First-principles data

Task: estimate the r2SCAN+rVV10 result for 1T-zirconium disulphide.
Answer: thermal pressure slope ∂Pth/∂T along a at room temperature 1.8 MPa/K, thermal pressure slope ∂Pth/∂T along b at room temperature 1.8 MPa/K and compressive thermal stress along c per unit temperature rise in a fixed cell at room temperature 0.87 MPa/K

Task: estimate the r²SCAN result for hexagonal diamond elemental silicon.
Answer: thermal pressure slope ∂Pth/∂T along a at room temperature 0.77 MPa/K, thermal pressure slope ∂Pth/∂T along b at room temperature 0.77 MPa/K and compressive thermal stress along c per unit temperature rise in a fixed cell at room temperature 0.84 MPa/K

Task: estimate the r²SCAN result for γ-tellurium(IV) oxide.
Answer: thermal pressure slope ∂Pth/∂T along a at room temperature 1.0 MPa/K, thermal pressure slope ∂Pth/∂T along b at room temperature 1.9 MPa/K and compressive thermal stress along c per unit temperature rise in a fixed cell at room temperature 1.2 MPa/K

Q: What does r²SCAN give for MnP-type zirconium monotelluride?
A: The thermal pressure slope ∂Pth/∂T along a at room temperature is 2.7 MPa/K, the thermal pressure slope ∂Pth/∂T along b at room temperature is 2.7 MPa/K and the compressive thermal stress along c per unit temperature rise in a fixed cell at room temperature is 2.6 MPa/K.

Q: What does r²SCAN give for strontium nickel phosphide (SrNi₂P₂) (I4/mmm, #139)?
A: The thermal pressure slope ∂Pth/∂T along a at room temperature is 4.0 MPa/K, the thermal pressure slope ∂Pth/∂T along b at room temperature is 4.0 MPa/K and the compressive thermal stress along c per unit temperature rise in a fixed cell at room temperature is 2.4 MPa/K.

Task: estimate the r2SCAN+U result for perovskite YTiO3 (Pnma).
Answer: thermal pressure slope ∂Pth/∂T along a at room temperature 4.4 MPa/K, thermal pressure slope ∂Pth/∂T along b at room temperature 5.2 MPa/K and compressive thermal stress along c per unit temperature rise in a fixed cell at room temperature 5.4 MPa/K

Task: estimate the r²SCAN result for CaRh2Ge2 (I4/mmm).
Answer: thermal pressure slope ∂Pth/∂T along a at room temperature 3.6 MPa/K, thermal pressure slope ∂Pth/∂T along b at room temperature 3.6 MPa/K and compressive thermal stress along c per unit temperature rise in a fixed cell at room temperature 3.3 MPa/K

Q: What does r²SCAN give for indium aluminum nitride (InAlN₂) (Pmc2₁, #26)?
A: The thermal pressure slope ∂Pth/∂T along a at room temperature is 1.9 MPa/K, the thermal pressure slope ∂Pth/∂T along b at room temperature is 2.0 MPa/K and the compressive thermal stress along c per unit temperature rise in a fixed cell at room temperature is 1.7 MPa/K.

Q: What does r²SCAN give for LaRu2Al2B (P4/mmm)?
A: The thermal pressure slope ∂Pth/∂T along a at room temperature is 2.8 MPa/K, the thermal pressure slope ∂Pth/∂T along b at room temperature is 2.8 MPa/K and the compressive thermal stress along c per unit temperature rise in a fixed cell at room temperature is 2.9 MPa/K.

Task: estimate the r²SCAN result for Cu4SiP8 (I41/a).
Answer: thermal pressure slope ∂Pth/∂T along a at room temperature 3.4 MPa/K, thermal pressure slope ∂Pth/∂T along b at room temperature 3.4 MPa/K and compressive thermal stress along c per unit temperature rise in a fixed cell at room temperature 3.1 MPa/K

Task: estimate the r²SCAN result for tetragonal tungsten silicide.
Answer: thermal pressure slope ∂Pth/∂T along a at room temperature 4.0 MPa/K, thermal pressure slope ∂Pth/∂T along b at room temperature 4.0 MPa/K and compressive thermal stress along c per unit temperature rise in a fixed cell at room temperature 5.2 MPa/K

Q: What does r²SCAN give for Mg₂Rh intermetallic (I4/mmm, #139)?
A: The thermal pressure slope ∂Pth/∂T along a at room temperature is 3.3 MPa/K, the thermal pressure slope ∂Pth/∂T along b at room temperature is 3.3 MPa/K and the compressive thermal stress along c per unit temperature rise in a fixed cell at room temperature is 1.9 MPa/K.

Task: estimate the r²SCAN result for titanium monoarsenide (TiAs) (P6₃/mmc, #194).
Answer: thermal pressure slope ∂Pth/∂T along a at room temperature 3.6 MPa/K, thermal pressure slope ∂Pth/∂T along b at room temperature 3.6 MPa/K and compressive thermal stress along c per unit temperature rise in a fixed cell at room temperature 3.5 MPa/K

Task: estimate the r²SCAN result for titanium platinum silicide (TiPtSi) (Pnma, #62).
Answer: thermal pressure slope ∂Pth/∂T along a at room temperature 4.6 MPa/K, thermal pressure slope ∂Pth/∂T along b at room temperature 5.2 MPa/K and compressive thermal stress along c per unit temperature rise in a fixed cell at room temperature 5.2 MPa/K

Task: estimate the r²SCAN result for scandium titanium nitride (Sc₅Ti₃N₈) (R3̄m, #166).
Answer: thermal pressure slope ∂Pth/∂T along a at room temperature 5.4 MPa/K, thermal pressure slope ∂Pth/∂T along b at room temperature 5.4 MPa/K and compressive thermal stress along c per unit temperature rise in a fixed cell at room temperature 5.3 MPa/K

Q: What does r²SCAN give for MnAl6 (Cmcm)?
A: The thermal pressure slope ∂Pth/∂T along a at room temperature is 4.1 MPa/K, the thermal pressure slope ∂Pth/∂T along b at room temperature is 4.8 MPa/K and the compressive thermal stress along c per unit temperature rise in a fixed cell at room temperature is 3.9 MPa/K.

Task: estimate the r²SCAN result for alpha-cobalt metal (P6₃/mmc, #194).
Answer: thermal pressure slope ∂Pth/∂T along a at room temperature 9.6 MPa/K, thermal pressure slope ∂Pth/∂T along b at room temperature 9.6 MPa/K and compressive thermal stress along c per unit temperature rise in a fixed cell at room temperature 11.4 MPa/K

Task: estimate the r²SCAN result for TiNiSi-type MnNiSi.
Answer: thermal pressure slope ∂Pth/∂T along a at room temperature 4.7 MPa/K, thermal pressure slope ∂Pth/∂T along b at room temperature 5.6 MPa/K and compressive thermal stress along c per unit temperature rise in a fixed cell at room temperature 5.6 MPa/K

Q: What does r²SCAN give for manganese iron germanide (MnFeGe) (P3̄m1, #164)?
A: The thermal pressure slope ∂Pth/∂T along a at room temperature is 5.2 MPa/K, the thermal pressure slope ∂Pth/∂T along b at room temperature is 5.2 MPa/K and the compressive thermal stress along c per unit temperature rise in a fixed cell at room temperature is 4.8 MPa/K.

Task: estimate the r2SCAN+rVV10 result for Hf3Te2 (I4/mmm).
Answer: thermal pressure slope ∂Pth/∂T along a at room temperature 2.4 MPa/K, thermal pressure slope ∂Pth/∂T along b at room temperature 2.4 MPa/K and compressive thermal stress along c per unit temperature rise in a fixed cell at room temperature 0.90 MPa/K

Task: estimate the r2SCAN+U result for barium monoferrite (BaFe₂O₄) (Cmc2₁, #36).
Answer: thermal pressure slope ∂Pth/∂T along a at room temperature 2.0 MPa/K, thermal pressure slope ∂Pth/∂T along b at room temperature 2.0 MPa/K and compressive thermal stress along c per unit temperature rise in a fixed cell at room temperature 1.9 MPa/K

Q: What does r2SCAN+rVV10 give for mercury cadmium telluride (HgCdTe₂) (P4̄m2, #115)?
A: The thermal pressure slope ∂Pth/∂T along a at room temperature is 0.49 MPa/K, the thermal pressure slope ∂Pth/∂T along b at room temperature is 0.49 MPa/K and the compressive thermal stress along c per unit temperature rise in a fixed cell at room temperature is 0.52 MPa/K.

Q: What does r²SCAN give for chalcopyrite ZnGeP2 (I-42d)?
A: The thermal pressure slope ∂Pth/∂T along a at room temperature is 1.6 MPa/K, the thermal pressure slope ∂Pth/∂T along b at room temperature is 1.6 MPa/K and the compressive thermal stress along c per unit temperature rise in a fixed cell at room temperature is 1.5 MPa/K.

Task: estimate the r²SCAN result for iron gallium germanide (Fe₃GaGe₂) (P6/mmm, #191).
Answer: thermal pressure slope ∂Pth/∂T along a at room temperature 4.4 MPa/K, thermal pressure slope ∂Pth/∂T along b at room temperature 4.4 MPa/K and compressive thermal stress along c per unit temperature rise in a fixed cell at room temperature 3.8 MPa/K